Simulation summary

Compound & Space group & Case & Functional & Remark & Result \\
\hline
Al$_{4}$B$_{3}$P$_{3}$As$_{4}$ & R3m & neutral phosphorus antisite on the arsenic site (site 4 of 4), 56 atoms/cell & HSE06 & - & calculated widest band gap in the vicinity of the Fermi level 1.226 eV; calculated energy gap between occupied and unoccupied states 1.226 eV \\
Fr$_{2}$NbSeBr$_{5}$ & I4mm & (100) surface, 7.6 Å thick film & r2SCAN & - & calculated bandgap energy 1.80 eV \\
Zr$_{3}$Mn$_{3}$Ge$_{2}$Si & P-62m & (10-10) surface, 5.7 Å thick film & PBEsol & - & mean nearest-neighbour distance 2.535 Å; film thickness t from the outermost nuclear positions 4.482 Å; minimum atomic pair distance r$_{min}$ 2.405 Å \\
WMo$_{4}$S$_{8}$Se$_{2}$ & Cm & substitutional rhenium on the molybdenum site (site 3 of 4), on 1 of 12 sublattice sites & r²SCAN+rVV10 & doubtful & total magnetic moment per cell 0.434 Bohr magnetons; maximum local spin moment 0.169 Bohr magnetons \\